Computed values

r2SCAN ΔSCF run on wurtzite AlN in P63mc, Ga on Al's site next to O on N's site, charge +1, atom: Ga with 3 N at 1.90 to 1.91 Å and 1 O at 2.09 Å, part of the defect (remark: such values missed their lab check, which had only other elements) finished: Ga 2p XPS chemical shift vs. Ga on the Al site (q = 0) = 1.18 eV, Ga 2p BE shift due to initial-state effects, relative to the Ga-on-Al defect at q = 0 = 1.11 eV, Ga 2p XPS shift due to final-state effects (referenced to gallium substituting for aluminum in the 0 charge state) = 0.07 eV
HSE06 ΔSCF run on film of HfO2 on nitrided-SiO2/Si(001), O atom (bonded to 2 Si at 1.69 to 1.75 Å and 1 Hf at 2.31 Å; 0.2 Å into the amorphous SiO2 from the SiO2/HfO2 interface nearest the channel's lower face) in a stack (remark: atoms' shifts narrowly missed their lab check; one small model of the interface) finished: O 1s photoelectron peak shift in binding energy, zeroed at the mean line within the amorphous SiO2 film on the channel's upper side = 0.60 eV
DFT (r2SCAN) run on single interstitial Al atom in a-W39Si23N38, relaxation started from the biggest holes in the network, averaged over sites (remark: a learned potential made the glass) finished: Q_B(Al) at the TS of the lowest-E_a hop = 2.24 e, Bader volume of Al at the saddle point of the lowest-barrier hop = 5.3 Å³, local magnetic moment of Al at the transition state of the lowest-barrier jump = 0.0 μB, NN distance of Al (saddle point, lowest-barrier hop) = 1.85 angstrom
HSE06 on r2SCAN+rVV10 geometries run on 4-layer MoSe2 with AbA BcB CbC BcB stacking, stacking notation starts at the bottom, capitals mark anions (remark: not checked against measurements) finished: average electrostatic potential at the atoms of layer 2 relative to those of layer 1 (layers numbered from the bottom) = -38.2 mV, average electrostatic potential at the atoms of layer 3 relative to those of layer 2 (layers numbered from the bottom) = -1.2 mV, average electrostatic potential at the atoms of layer 4 relative to those of layer 3 (layers numbered from the bottom) = -7.7 mV
PBEsol ΔSCF on r2SCAN+rVV10 geometries run on dried a-SiO2 with strained, exposed Si atoms and 1.4 free OH groups per nm², C atom (in C3H8N; bonded to 3 H and C) of reacted Zr(NEtMe)4 (split into C9H24N3Zr (on O and Si) and C3H8N (on Si)), at a coverage of 0.69/nm² (remark: its lab check passed, but had no case like this; one small patch, and a learned potential made the glass; the surface is metastable, as it has a lower form; other products may be lower) finished: C 1s BE (vs. E_vac of the adsorbate-free surface, one-point calibration to experiment) = 289.79 eV
r2SCAN+rVV10 run on anatase TiO2(001) with 4.7 terminal OH nm⁻², after Br substitution of 0.8 OH nm⁻², reaction OH(surface) + 1/2 Br2(g) → Br(surface) + 1/2 O2(g) + 1/2 H2(g), cell area 1.28 nm² (remark: not checked against measurements; a rebuilt layer, which a real surface needn't reach) finished: mean reaction energy between zero coverage and this coverage = 1.86 eV
ωB97M-V/SMD//B3LYP-D4 run on aqueous Ge-O scission with F⁻ as the etching species (GeF3-OGe(OH)3 cluster for GeO2), associative pathway, 3 additional explicit waters, etchant concentration 1 mol/L (remark: this method missed its lab check; the change with temperature is unreliable) finished: ΔG‡ at 80 °C (maximum rise in G from the reactants or any prior minimum) = 37.1 kJ mol⁻¹, per-bond log10 TST rate (rate in s⁻¹) for 1 M etchant at T = 80 °C = 7.4
ωB97X-D3(BJ) run on gaseous GeCl(OMe)⁺, doublet, cation of: chloro(methoxo)germanium finished: Ge–Cl distance = 2.073 angstrom, Ge–O distance = 1.714 angstrom, Cl-Ge-O bond angle = 113 degrees
r2SCAN-D4//ωB97X-D3(BJ) run on gas-phase dissociative electron attachment e⁻ + InMe3(thf) → InMe2(thf) + CH3⁻, thf: tetrahydrofuran (remark: not checked against measurements) finished: thermodynamic threshold energy at 0 K = 2.67 eV
HSE06 on r2SCAN geometries run on amorphous In-Zn oxide (In:Zn = 1:1), Zn atom (bonded to 4 O; 3.44 Å from the defect) at interstitial H (charge -1; as a hydroxyl; nearest metals Zn at 2.2 Å, Zn at 2.4 Å, In at 2.6 Å, In at 2.6 Å and In at 2.7 Å) (remark: such values missed their lab check; a learned potential made the glass; metals trap two of the electrons, and in HSE06 such forms are almost never as stable as charge +1; includes a lasting rearrangement of the glass) finished: QCC C_Q for Zn-67 = 16.3 MHz
r2SCAN-D4//ωB97X-D3(BJ) run on ZrCl3(OSiH3) → ZrCl3 + SiH3O (gas phase) (remark: not checked against measurements) finished: bond strength (BDE, 0 K) = 5.54 eV
harmonic transition-state theory on rev-vdW-DF2 run on the reaction cyclo[C(CHCH3)CCHCHCH]* → cyclo[C(CHCH3)CCCHCH]* + H* on Si-terminated NiSi2(111) (remark: this method missed its lab check on barriers) finished: log10 of the forward rate constant in s⁻¹ at 200 °C = -0.4, log10 of the forward rate constant in s⁻¹ at 300 °C = 2.0, log10 of the forward rate constant in s⁻¹ at 400 °C = 3.7, log10(k_rev/s⁻¹) at 300 °C, per site at unit coverages = 4.6
one-shot HSE06 on r2SCAN+rVV10 orbitals and geometries run on substrate-free Hf0.5Zr0.5O2 film 5 cation layers thick, cut parallel to the (101) plane of the tetragonal P42/nmc crystal, bare slab biaxially strained by -1.5%, Hf and Zr on alternating cation planes, indices based on a 3.6 × 3.6 × 5.2 Å unit cell (remark: not checked against measurements) finished: E_surf (mean of both faces, relative to the equally strained crystal) = 1.1 J m-2, ΔE vs. unstrained bulk m-phase (P21/c) = 425.5 meV per cation, relative energy of the identically strained bulk counterpart (unstrained monoclinic P21/c bulk taken as zero) = 131.7 meV per cation
RPBE//rev-vdW-DF2 run on dissociation of CH3N* into CH2N* and H* on Si-terminated hexagonal MoSi2(10-11) (remark: not checked against measurements) finished: reaction energy with each species adsorbed separately = 0.52 eV
RPBE run on Li2AgIn in F-43m, No. 216 (remark: not checked against measurements) finished: ρ₀λ figure of merit in the constant-mean-free-path approximation = 10.3 ×10⁻¹⁶ Ω m²
PBEsol with a finer k-mesh on r2SCAN+rVV10 geometries run on tetragonal (P4mm) PbTiO3(001) sandwiched between SrO-terminated SrNbO3(001) electrodes under short-circuit conditions, 17 cation-containing layers, TiO2 facing the electrodes, cubic SrNbO3 perovskite strained into registry with the film, atomically abrupt, monodomain (remark: the same calculation in r2SCAN+rVV10 missed its lab check; sensitive to the k-mesh; carriers spilled into the film in r2SCAN+rVV10, so barriers and fields reflect a pinned band edge, not the interface; includes any change in the interface's bonding) finished: Φ_n(P away from electrode) − Φ_n(P toward electrode) = 0.79 eV